According to HSE06-D3(BJ)//r2SCAN+rVV10, the etch step (*O)SiF3 + CH3F(g) → *OCH3 + SiF4(g) (CH3F breaking the last Si-O back bond; once the site has reacted with 2 HF) on (101) surface of α-cristobalite SiO₂ with 4.9 F/nm² (surface unit cell of 1.63 nm²) (remark: not checked against measurements) has an adsorption energy before reaction (negative if bound) of -0.36 eV, a reaction energy (from the separated reactants to the separated products) of -0.24 eV, a reaction energy (from the separated reactants to the adsorbed products, before desorption) of -0.42 eV and a desorption energy of the gaseous product of 0.18 eV.
At the HSE06-D3(BJ)//r2SCAN+rVV10 level, the etch step (*Si)SiCl3 + HCl(g) → *SiH + SiCl4(g) (HCl breaking the last Si-Si back bond; once the site has reacted with 2 Cl2) on Si(100)-(2×1):Cl with one Cl on each dimer atom (surface unit cell of 1.18 nm²) (remark: not checked against measurements; includes the strain of a crowded layer) shows an adsorption energy before reaction (negative if bound) of -0.22 eV and a reaction energy (from the separated reactants to the separated products) of -2.68 eV.